Relaxed structures from a DFT study of these cases:
- N on O's site with added H near the interface of amorphous Al2O3 on β-Ga2O3(-201)
- N on O's site near the interface of amorphous Al2O3 on β-Ga2O3(-201)

They can include metastable forms and reference structures, such as a clean host or a free molecule. Learned potentials proposed many of the starting structures, and made any amorphous part.

A periodic cell (Al48Ga60HNO161), relaxed in r2SCAN:
271
Lattice="10.5862 0 0 0.3246 10.5813 0 0 0 25.3893" pbc="T T T"
Al 0.462 9.944 0.026
Ga 5.973 8.688 0.125
Ga 3.68 6.668 0.215
Ga 9.878 2.267 0.343
Ga 7.832 0.152 0.42
Ga 1.689 4.248 0.436
O 3.378 4.866 0.826
O 5.449 6.952 0.793
O 7.605 9.086 1.042
O 0.984 2.685 1.087
O 0.397 5.527 1.074
O 4.766 9.957 1.109
O 9.595 0.478 1.18
O 3.881 1.918 1.239
O 6.206 4.027 1.163
O 8.387 6.145 1.168
O 6.653 1.438 1.271
O 2.615 7.7 1.29
O 10.493 8.502 1.314
O 1.852 10.438 1.315
O 8.815 3.395 1.415
Ga 6.458 5.894 2.028
Ga 4.342 3.771 2.086
Ga 2.08 1.611 2.224
Ga 1.044 7.194 2.246
Ga 8.694 8.033 2.187
Ga 3.217 9.283 2.169
Ga 5.074 0.798 2.417
Ga 7.272 2.907 2.482
Ga 9.384 4.956 2.479
Ga 10.85 10.12 2.629
O 4.942 5.317 3.136
O 2.769 3.215 3.168
O 7.123 7.371 3.167
O 3.319 0.392 3.298
O 5.506 2.534 3.335
O 9.901 6.726 3.26
O 7.668 4.648 3.364
O 2.078 6.041 3.432
O 4.289 8.199 3.433
O 1.5 8.845 3.415
O 0.635 1.087 3.489
O 9.265 9.455 3.455
O 6.456 10.264 3.521
O 8.328 1.775 3.601
O 10.526 3.94 3.57
Ga 3.789 6.504 3.966
Ga 5.989 8.545 4.026
Ga 10.013 2.274 4.143
Ga 1.665 4.366 4.067
Ga 7.801 0.109 4.152
Ga 3.19 0.543 5.149
Ga 9.764 6.9 5.13
Ga 5.378 2.669 5.19
Ga 7.565 4.784 5.214
Ga 1.396 8.972 5.257
O 4.89 0.98 5.715
O 9.272 5.225 5.724
O 0.861 7.294 5.74
O 7.074 3.096 5.755
O 3.079 9.459 5.78
O 4.229 3.865 5.939
O 1.5 4.504 5.932
O 3.675 6.626 5.876
O 8.607 8.071 5.934
O 5.858 8.738 5.92
O 7.686 0.269 5.994
O 2.063 1.73 5.971
O 9.87 2.406 5.991
O 6.412 5.982 5.953
O 10.79 10.183 5.967
Ga 6.267 10.5 6.94
Ga 0.484 1.156 6.976
Ga 8.106 2.044 7.02
Ga 2.679 3.279 6.966
Ga 10.295 4.16 6.982
Ga 4.858 5.4 6.953
Ga 1.911 6.255 6.958
Ga 7.07 7.496 6.965
Ga 4.109 8.372 6.967
Ga 9.244 9.597 6.981
O 9.305 0.79 8.003
O 6.536 1.45 8.002
O 0.921 2.912 7.991
O 8.735 3.596 7.997
O 3.116 5.044 7.987
O 0.369 5.667 8.001
O 5.287 7.155 7.995
O 2.536 7.804 7.964
O 7.476 9.223 7.985
O 4.733 9.963 8.037
O 1.504 0.069 8.201
O 3.724 2.23 8.204
O 5.904 4.339 8.219
O 8.103 6.432 8.219
O 10.281 8.511 8.197
Ga 3.161 0.573 8.738
Ga 5.415 2.669 8.793
Ga 7.592 4.771 8.825
Ga 9.802 6.841 8.808
Ga 1.374 8.964 8.793
H 5.601 10.401 9.529
Ga 7.496 9.229 9.848
Ga 9.174 0.946 9.873
Ga 0.789 3.053 9.854
Ga 2.982 5.151 9.858
Ga 5.173 7.255 9.87
O 0.303 1.364 10.397
O 2.5 3.462 10.391
O 4.679 5.575 10.431
O 6.883 7.631 10.436
O 9.122 9.791 10.37
O 6.1 10.406 10.38
O 8.03 2.213 10.537
O 3.123 0.629 10.606
O 10.227 4.27 10.603
O 1.829 6.341 10.648
O 3.995 8.433 10.623
O 1.267 9.095 10.644
O 5.309 2.723 10.661
O 7.475 4.909 10.686
O 9.681 7 10.666
Ga 1.326 0.285 11.639
Ga 8.699 3.679 11.643
Ga 6.541 1.648 11.737
Ga 3.525 2.401 11.658
Ga 5.697 4.558 11.729
Ga 0.27 5.774 11.688
Ga 2.448 7.861 11.665
Ga 10.086 8.75 11.722
Ga 4.574 9.968 11.702
Ga 7.904 6.618 11.756
O 1.977 1.81 12.626
N 7.497 0.426 12.684
O 4.686 1.136 12.687
O 6.924 3.355 12.747
O 4.129 3.946 12.658
O 6.32 6.073 12.726
O 8.531 8.149 12.687
O 2.868 9.605 12.68
O 10.732 10.288 12.664
O 9.715 2.586 12.81
O 1.304 4.669 12.841
O 9.134 5.404 12.779
O 0.699 7.526 12.789
O 5.673 8.891 12.801
O 3.462 6.832 12.942
Ga 9.138 0.898 13.305
Ga 0.809 2.993 13.393
Ga 7.361 9.405 13.381
Ga 2.965 5.139 13.461
Ga 5.152 7.275 13.48
Al 4.671 1.198 14.505
Al 2.792 9.728 14.453
Al 6.887 3.385 14.551
Al 9.143 5.485 14.608
Al 0.569 7.634 14.608
O 4.458 10.14 14.931
O 6.286 1.768 15.001
O 8.547 3.865 15.08
O 0.195 5.964 15.114
O 1.306 0.246 15.156
O 9.098 0.993 15.18
O 0.746 2.92 15.221
O 5.663 4.533 15.214
O 2.173 8.226 15.162
O 3.53 2.301 15.345
O 2.883 5.041 15.267
O 8.014 6.664 15.319
O 5.325 7.37 15.32
O 7.262 9.467 15.256
O 9.996 8.749 15.395
Al 6.431 6.074 15.931
Al 1.862 1.719 16.013
Al 7.319 0.661 16.088
Al 4.067 3.888 16.098
Al 9.641 2.712 16.205
Al 5.574 9.052 16.163
Al 10.505 10.357 16.156
Al 1.358 5.144 16.446
Al 8.458 8.296 16.41
Al 2.347 8.303 16.97
O 5.65 0.124 17.061
O 0.115 1.373 17.125
O 7.972 2.242 17.074
O 10.476 4.169 17.183
O 8.728 10.194 17.225
O 1.508 6.774 17.345
O 6.746 8.063 17.338
O 3.953 9.047 17.259
O 2.646 4.159 17.429
O 6.926 5.239 17.398
O 2.612 1.035 17.549
O 1.042 9.448 17.452
O 5.091 3.505 17.665
O 9.309 7.188 17.698
Al 4.1 0.139 17.916
Al 6.973 3.396 18.091
Al 1.082 0.419 18.281
Al 8.208 5.939 18.361
Al 3.809 4.107 18.723
Al 0.321 7.421 18.68
Al 7.792 0.542 18.797
Al 10.215 4.099 18.914
O 8.462 4.25 18.988
Al 6.627 8.267 19.108
O 6.62 1.911 19.173
O 10.702 5.743 19.553
O 2.104 7.905 19.624
O 4.367 0.438 19.669
O 4.172 5.555 19.661
O 7.481 6.802 19.721
O 4.924 8.334 19.716
O 7.542 9.633 19.697
O 9.136 0.687 19.885
O 0.46 2.871 19.862
O 10.297 8.581 19.921
O 1.163 0.17 19.954
O 3.487 2.935 20.006
Al 3.607 7.17 20.112
Al 5.212 2.06 20.282
Al 1.937 3.064 20.821
Al 1.227 9.101 20.845
Al 4.409 9.707 20.796
Al 10.522 1.274 20.894
Al 9.05 9.607 20.855
O 5.814 3.716 20.976
Al 5.029 5.295 21.339
Al 0.326 5.82 21.3
Al 7.986 6.495 21.393
O 1.664 4.657 21.67
O 9.241 5.239 21.841
O 4.085 6.858 21.802
O 2.91 9.425 21.771
O 8.64 8.034 21.923
O 10.595 10.241 21.919
O 5.391 1.473 21.983
O 1.571 1.821 21.957
O 0.902 7.322 22.002
O 6.407 6.238 22.078
O 5.537 9.314 22.091
O 9.492 2.211 22.238
O 8.139 10.547 22.322
Al 6.155 0.067 22.749
Al 5.607 3.135 22.765
O 4.29 4.41 22.773
Al 5.481 7.638 22.827
Al 8.89 3.738 22.897
Al 9.26 0.645 23.21
Al 2.648 4.761 23.169
O 7.192 3.706 23.496
Al 3.1 9.408 23.558
Al 1.737 1.719 23.678
Al 0.974 7.37 23.734
Al 8.622 8.296 23.671
O 6.915 7.963 23.997
O 3.053 0.529 24.107
O 2.062 3.407 24.153
O 2.186 6.129 24.221
O 9.861 7.045 24.243
O 4.263 8.152 24.193
O 1.523 8.951 24.266
O 0.236 1.03 24.361
O 5.271 2.421 24.415
O 9.752 4.147 24.415
O 9.41 9.73 24.407
O 6.197 10.499 24.508
O 8.257 1.677 24.684
Al 4.488 0.974 25.146
Al 6.82 2.887 25.149
Al 9.58 5.662 25.3

A periodic cell (Al48Ga60HNO161), relaxed in r2SCAN:
271
Lattice="10.5862 0 0 0.3246 10.5813 0 0 0 25.3893" pbc="T T T"
Al 0.462 9.934 0.025
Ga 5.972 8.679 0.123
Ga 3.68 6.656 0.217
Ga 9.879 2.253 0.346
Ga 7.827 0.143 0.414
Ga 1.69 4.233 0.445
O 3.378 4.854 0.826
O 5.45 6.939 0.785
O 7.606 9.075 1.036
O 0.984 2.669 1.088
O 0.4 5.515 1.073
O 4.766 9.95 1.103
O 9.592 0.465 1.175
O 3.881 1.91 1.241
O 6.206 4.019 1.165
O 8.391 6.133 1.162
O 6.653 1.432 1.267
O 2.611 7.689 1.284
O 10.489 8.488 1.307
O 1.85 10.426 1.312
O 8.811 3.384 1.406
Ga 6.457 5.879 2.022
Ga 4.341 3.758 2.091
Ga 2.079 1.597 2.231
Ga 1.041 7.182 2.246
Ga 8.693 8.019 2.181
Ga 3.216 9.272 2.166
Ga 5.07 0.788 2.421
Ga 7.272 2.893 2.486
Ga 9.384 4.942 2.477
Ga 10.844 10.106 2.626
O 4.941 5.305 3.133
O 2.764 3.205 3.168
O 7.124 7.354 3.155
O 3.317 0.38 3.298
O 5.505 2.522 3.336
O 9.897 6.711 3.259
O 7.67 4.634 3.36
O 2.075 6.025 3.431
O 4.29 8.182 3.416
O 1.489 8.826 3.406
O 0.632 1.069 3.488
O 9.262 9.44 3.454
O 6.458 10.249 3.508
O 8.331 1.758 3.597
O 10.524 3.922 3.57
Ga 3.786 6.491 3.96
Ga 5.99 8.529 4.014
Ga 1.661 4.353 4.076
Ga 7.798 0.094 4.154
Ga 10.014 2.257 4.151
Ga 9.754 6.883 5.131
Ga 3.188 0.52 5.156
Ga 5.375 2.648 5.197
Ga 7.563 4.765 5.209
Ga 1.378 8.952 5.247
O 4.893 0.956 5.71
O 7.076 3.077 5.745
O 9.269 5.207 5.725
O 0.851 7.275 5.741
O 3.066 9.427 5.743
O 4.219 3.841 5.944
O 1.491 4.487 5.942
O 3.67 6.602 5.868
O 5.864 8.702 5.896
O 7.687 0.254 5.993
O 2.061 1.716 5.969
O 9.874 2.382 5.997
O 6.413 5.956 5.955
O 8.608 8.053 5.951
O 10.791 10.162 5.983
Ga 4.852 5.378 6.95
Ga 4.1 8.346 6.934
Ga 0.5 1.132 6.991
Ga 8.108 2.02 7.01
Ga 2.679 3.249 6.986
Ga 10.294 4.145 6.985
Ga 1.896 6.231 6.961
Ga 7.055 7.487 6.962
Ga 9.231 9.587 6.991
Ga 6.251 10.48 6.966
O 9.312 0.765 8.01
O 6.543 1.442 7.99
O 0.916 2.902 8
O 8.735 3.575 7.989
O 3.102 5.024 7.993
O 0.344 5.665 8.017
O 5.283 7.123 7.981
O 2.53 7.775 7.954
O 7.457 9.227 7.988
O 4.706 9.888 7.959
O 1.541 0.062 8.213
O 3.726 2.189 8.213
O 5.889 4.312 8.213
O 8.082 6.427 8.231
O 10.271 8.519 8.224
Ga 3.242 0.501 8.759
Ga 5.41 2.635 8.798
Ga 7.579 4.748 8.785
Ga 9.773 6.853 8.81
Ga 1.386 8.959 8.762
Ga 5.168 7.255 9.845
Ga 7.32 9.389 9.847
Ga 9.175 0.907 9.872
Ga 0.773 3.049 9.861
Ga 2.966 5.156 9.863
O 0.288 1.359 10.409
O 2.478 3.473 10.41
O 4.662 5.589 10.437
O 6.857 7.708 10.445
O 9.031 9.778 10.417
O 5.776 0.007 10.503
O 8.021 2.182 10.512
O 3.079 0.642 10.613
O 10.204 4.266 10.621
O 7.473 4.904 10.648
O 3.985 8.443 10.585
O 1.254 9.083 10.624
O 5.293 2.771 10.662
O 1.804 6.347 10.665
O 9.627 7.032 10.696
Ga 1.342 0.297 11.639
Ga 6.496 1.51 11.59
Ga 8.656 3.635 11.636
Ga 7.857 6.57 11.641
Ga 2.466 7.876 11.648
Ga 10.139 8.768 11.643
Ga 4.609 10.005 11.596
Ga 3.518 2.41 11.669
Ga 5.683 4.523 11.717
Ga 0.247 5.768 11.703
O 1.969 1.816 12.64
O 10.72 10.286 12.643
O 4.659 1.167 12.703
O 6.945 3.379 12.721
O 4.116 3.956 12.671
O 6.308 6.083 12.68
O 2.862 9.602 12.66
N 7.494 0.509 12.758
O 9.717 2.597 12.818
O 9.121 5.449 12.783
O 0.64 7.542 12.8
O 8.431 8.142 12.814
O 5.62 8.909 12.793
O 1.29 4.684 12.863
O 3.443 6.845 12.945
Ga 9.158 0.908 13.319
Ga 0.811 3.001 13.398
Ga 7.214 9.551 13.403
Ga 2.96 5.148 13.465
Ga 5.146 7.275 13.455
H 8.587 7.699 13.675
Al 2.818 9.737 14.431
Al 4.669 1.228 14.501
Al 6.896 3.378 14.509
Al 9.184 5.435 14.61
Al 0.607 7.626 14.623
O 4.475 10.16 14.942
O 6.284 1.785 15.03
O 1.324 0.248 15.149
O 8.557 3.842 15.087
O 0.221 5.955 15.122
O 9.123 0.996 15.195
O 0.756 2.924 15.228
O 5.684 4.541 15.185
O 8.059 6.687 15.232
O 2.202 8.234 15.16
O 2.901 5.06 15.274
O 5.362 7.38 15.296
O 7.262 9.486 15.263
O 3.536 2.321 15.357
O 10.008 8.745 15.38
Al 6.472 6.076 15.876
Al 1.879 1.723 16.017
Al 7.327 0.674 16.099
Al 4.09 3.906 16.092
Al 10.542 10.361 16.14
Al 9.659 2.699 16.215
Al 5.585 9.057 16.169
Al 1.378 5.14 16.455
Al 8.487 8.348 16.462
Al 2.37 8.304 16.969
O 5.673 0.123 17.083
O 0.14 1.371 17.127
O 7.997 2.218 17.105
O 10.483 4.169 17.189
O 8.746 10.179 17.219
O 6.987 5.25 17.34
O 1.524 6.778 17.342
O 6.772 8.07 17.333
O 3.977 9.043 17.26
O 2.66 4.158 17.431
O 1.061 9.448 17.442
O 2.63 1.029 17.549
O 5.118 3.543 17.66
O 9.329 7.197 17.691
Al 4.117 0.139 17.924
Al 6.99 3.403 18.087
Al 1.1 0.415 18.283
Al 8.226 5.949 18.352
Al 3.823 4.115 18.723
Al 0.345 7.424 18.685
Al 7.799 0.561 18.795
Al 10.218 4.101 18.92
O 8.464 4.259 18.989
Al 6.635 8.274 19.108
O 6.62 1.925 19.175
O 10.708 5.747 19.552
O 2.112 7.905 19.62
O 4.375 0.442 19.676
O 4.182 5.561 19.662
O 7.489 6.805 19.711
O 4.933 8.339 19.714
O 7.553 9.642 19.688
O 9.146 0.694 19.879
O 0.468 2.874 19.863
O 10.306 8.586 19.915
O 1.173 0.17 19.955
O 3.496 2.939 20.001
Al 3.616 7.175 20.114
Al 5.219 2.065 20.29
Al 1.946 3.066 20.82
Al 4.417 9.71 20.801
Al 10.53 1.276 20.895
Al 1.233 9.103 20.851
Al 9.056 9.612 20.852
O 5.817 3.719 20.983
Al 5.033 5.297 21.345
Al 0.332 5.819 21.302
Al 7.992 6.495 21.387
O 1.671 4.658 21.671
O 9.245 5.238 21.835
O 4.091 6.861 21.802
O 2.917 9.423 21.771
O 8.645 8.034 21.917
O 10.601 10.241 21.915
O 5.396 1.474 21.987
O 1.579 1.821 21.956
O 0.908 7.324 21.998
O 6.414 6.24 22.071
O 5.548 9.315 22.089
O 9.499 2.21 22.236
O 8.145 10.552 22.312
Al 6.163 0.068 22.75
Al 5.611 3.136 22.773
O 4.294 4.412 22.777
Al 5.488 7.64 22.827
Al 8.895 3.736 22.898
Al 9.263 0.644 23.21
Al 2.65 4.755 23.175
O 7.198 3.705 23.499
Al 3.107 9.407 23.561
Al 1.741 1.715 23.68
Al 0.981 7.367 23.732
Al 8.628 8.287 23.668
O 6.921 7.958 23.994
O 3.059 0.527 24.106
O 2.063 3.402 24.156
O 2.194 6.13 24.217
O 9.867 7.037 24.237
O 4.272 8.155 24.192
O 1.527 8.949 24.262
O 0.24 1.023 24.358
O 5.277 2.418 24.418
O 9.759 4.144 24.41
O 9.414 9.724 24.399
O 6.207 10.496 24.507
O 8.261 1.668 24.678
Al 4.494 0.969 25.15
Al 6.827 2.882 25.154
Al 9.586 5.655 25.297

A periodic cell (Al48Ga60HNO161, charge +2), relaxed in r2SCAN:
271
Lattice="10.5862 0 0 0.3246 10.5813 0 0 0 25.3893" pbc="T T T"
Al 0.449 9.931 0.033
Ga 5.957 8.68 0.128
Ga 3.665 6.662 0.218
Ga 7.814 0.144 0.425
Ga 9.866 2.255 0.35
Ga 1.678 4.233 0.447
O 3.365 4.86 0.821
O 5.433 6.946 0.791
O 7.592 9.075 1.039
O 0.971 2.671 1.09
O 0.386 5.513 1.078
O 4.749 9.956 1.104
O 9.577 0.469 1.179
O 3.866 1.915 1.239
O 6.193 4.021 1.157
O 8.377 6.136 1.164
O 6.641 1.436 1.263
O 2.596 7.694 1.285
O 10.473 8.49 1.312
O 1.832 10.431 1.317
O 8.803 3.387 1.411
Ga 6.447 5.885 2.017
Ga 4.328 3.764 2.081
Ga 2.064 1.605 2.234
Ga 1.026 7.186 2.242
Ga 8.679 8.023 2.187
Ga 3.199 9.278 2.162
Ga 5.053 0.796 2.415
Ga 7.257 2.901 2.476
Ga 9.373 4.947 2.475
Ga 10.829 10.115 2.632
O 4.929 5.309 3.131
O 2.751 3.213 3.169
O 7.11 7.361 3.162
O 3.302 0.39 3.3
O 5.491 2.53 3.328
O 9.881 6.713 3.268
O 7.655 4.642 3.353
O 2.054 6.038 3.439
O 4.27 8.198 3.423
O 1.476 8.832 3.407
O 0.613 1.079 3.499
O 9.246 9.449 3.461
O 6.437 10.265 3.516
O 8.307 1.778 3.612
O 10.502 3.939 3.589
Ga 3.771 6.501 3.943
Ga 5.974 8.541 4.004
Ga 7.78 0.106 4.145
Ga 1.646 4.361 4.07
Ga 9.994 2.271 4.151
Ga 3.179 0.533 5.15
Ga 9.741 6.876 5.133
Ga 5.353 2.664 5.176
Ga 7.537 4.784 5.191
Ga 1.373 8.956 5.24
O 4.874 0.981 5.732
O 7.043 3.106 5.757
O 9.232 5.212 5.766
O 0.822 7.295 5.77
O 3.049 9.451 5.766
O 4.2 3.853 5.936
O 1.466 4.496 5.943
O 6.396 5.98 5.942
O 3.648 6.621 5.86
O 5.854 8.732 5.897
O 7.675 0.275 5.996
O 2.042 1.727 5.965
O 9.839 2.402 6.014
O 8.602 8.065 5.951
O 10.786 10.169 5.982
Ga 4.826 5.405 6.913
Ga 7.036 7.514 6.936
Ga 4.088 8.364 6.932
Ga 0.5 1.135 6.971
Ga 8.082 2.03 6.969
Ga 2.655 3.267 6.961
Ga 10.264 4.146 7.005
Ga 1.882 6.236 6.951
Ga 9.228 9.589 6.964
Ga 6.24 10.499 6.967
O 9.317 0.769 7.997
O 6.543 1.47 8.02
O 0.884 2.908 8.005
O 3.088 5.032 7.98
O 0.327 5.667 8.021
O 5.273 7.144 7.966
O 2.521 7.777 7.962
O 7.461 9.26 7.993
O 4.711 9.901 7.987
O 8.665 3.553 8.083
O 1.521 0.073 8.235
O 3.682 2.204 8.21
O 5.851 4.358 8.203
O 8.075 6.48 8.214
O 10.237 8.576 8.287
Ga 5.36 2.674 8.739
Ga 3.226 0.51 8.76
Ga 7.525 4.844 8.764
Ga 9.775 6.87 8.802
Ga 1.391 8.955 8.777
H 8.008 2.612 9.634
Ga 9.349 0.782 9.823
Ga 2.984 5.171 9.84
Ga 5.167 7.272 9.824
Ga 7.323 9.382 9.837
Ga 0.794 3.065 9.859
O 0.355 1.365 10.44
O 2.497 3.489 10.405
O 4.675 5.606 10.425
O 6.858 7.705 10.423
O 8.14 2.136 10.478
O 5.838 0.012 10.582
O 3.128 0.65 10.627
O 5.333 2.788 10.623
O 10.226 4.26 10.642
O 1.833 6.359 10.648
O 3.997 8.452 10.596
O 1.248 9.098 10.643
O 8.977 9.854 10.555
O 7.483 4.892 10.653
O 9.666 7.006 10.676
Ga 4.637 9.971 11.613
Ga 1.393 0.275 11.652
Ga 6.387 1.546 11.659
Ga 3.515 2.43 11.654
Ga 8.711 3.766 11.745
Ga 5.707 4.557 11.68
Ga 0.293 5.783 11.679
Ga 7.89 6.661 11.701
Ga 2.471 7.873 11.657
Ga 10.113 8.716 11.719
O 4.156 3.958 12.649
O 4.713 1.184 12.699
O 2.005 1.814 12.658
O 6.977 3.304 12.692
O 6.342 6.067 12.701
O 8.543 8.161 12.702
O 2.897 9.605 12.67
O 10.752 10.278 12.656
N 7.532 0.48 12.764
O 9.743 2.582 12.801
O 1.321 4.689 12.848
O 9.132 5.43 12.78
O 0.705 7.527 12.797
O 5.687 8.905 12.816
O 3.477 6.846 12.938
Ga 9.263 0.904 13.354
Ga 0.842 3.016 13.394
Ga 7.367 9.355 13.416
Ga 2.993 5.15 13.454
Ga 5.171 7.271 13.464
Al 2.814 9.722 14.444
Al 4.682 1.188 14.503
Al 6.935 3.366 14.506
Al 9.166 5.501 14.61
Al 0.589 7.635 14.618
O 6.378 1.684 14.869
O 4.479 10.133 14.927
O 8.585 3.866 15.042
O 0.217 5.966 15.118
O 1.325 0.243 15.155
O 9.116 0.971 15.189
O 0.764 2.916 15.22
O 5.706 4.484 15.201
O 2.191 8.229 15.167
O 2.915 5.04 15.261
O 8.033 6.67 15.324
O 5.358 7.357 15.309
O 7.289 9.478 15.261
O 3.572 2.294 15.355
O 10.011 8.749 15.411
Al 6.452 6.046 15.907
Al 1.887 1.72 16.008
Al 7.343 0.66 16.108
Al 4.087 3.885 16.099
Al 9.666 2.737 16.213
Al 5.583 9.042 16.166
Al 10.539 10.349 16.173
Al 1.385 5.146 16.446
Al 8.477 8.28 16.429
O 5.664 0.161 17.032
O 7.95 2.277 17.006
Al 2.367 8.305 16.974
O 0.116 1.375 17.129
O 10.494 4.173 17.185
O 1.53 6.773 17.346
O 6.762 8.097 17.347
O 3.975 9.056 17.252
O 8.736 10.206 17.251
O 2.667 4.147 17.417
O 6.937 5.249 17.393
O 2.625 1.043 17.548
O 1.063 9.456 17.465
O 5.111 3.496 17.674
O 9.326 7.186 17.708
Al 4.115 0.148 17.906
Al 6.986 3.404 18.08
Al 1.101 0.438 18.286
Al 8.222 5.933 18.368
Al 3.815 4.098 18.727
Al 0.349 7.403 18.686
Al 7.774 0.479 18.817
Al 10.227 4.095 18.919
O 8.472 4.234 18.972
Al 6.615 8.243 19.124
O 6.652 1.889 19.166
O 10.698 5.744 19.56
O 2.077 7.898 19.629
O 4.384 0.428 19.656
O 4.161 5.551 19.657
O 7.487 6.788 19.726
O 4.908 8.322 19.711
O 7.536 9.606 19.726
O 9.136 0.675 19.901
O 0.467 2.862 19.863
O 10.274 8.595 19.922
O 1.135 0.169 19.959
O 3.485 2.919 20
Al 3.589 7.162 20.12
Al 5.215 2.05 20.279
Al 1.942 3.066 20.83
Al 4.416 9.701 20.796
Al 10.543 1.276 20.935
Al 1.228 9.097 20.879
Al 9.02 9.581 20.923
O 5.812 3.704 20.953
Al 5.02 5.287 21.335
Al 0.319 5.807 21.313
Al 7.976 6.479 21.406
O 1.661 4.655 21.674
O 9.234 5.227 21.838
O 4.07 6.847 21.803
O 2.908 9.425 21.764
O 8.634 8.02 21.942
O 10.586 10.229 21.926
O 5.388 1.461 21.972
O 1.558 1.816 21.962
O 0.881 7.335 21.988
O 6.393 6.228 22.074
O 5.542 9.301 22.084
O 9.48 2.198 22.226
O 8.13 10.554 22.314
O 4.279 4.385 22.748
Al 6.144 0.058 22.756
Al 5.598 3.119 22.765
Al 5.468 7.629 22.834
Al 8.878 3.73 22.902
Al 9.244 0.64 23.236
Al 2.645 4.752 23.178
O 7.181 3.693 23.487
Al 3.093 9.405 23.564
Al 1.729 1.714 23.693
Al 0.967 7.367 23.734
Al 8.613 8.265 23.704
O 6.903 7.946 23.999
O 3.045 0.525 24.104
O 2.053 3.401 24.156
O 2.181 6.131 24.207
O 9.858 7.022 24.241
O 4.254 8.151 24.189
O 1.51 8.95 24.258
O 0.221 1.023 24.358
O 5.261 2.406 24.408
O 9.745 4.13 24.411
O 9.396 9.716 24.404
O 6.189 10.487 24.508
O 8.248 1.663 24.673
Al 6.806 2.877 25.15
Al 4.476 0.965 25.152
Al 9.572 5.642 25.302
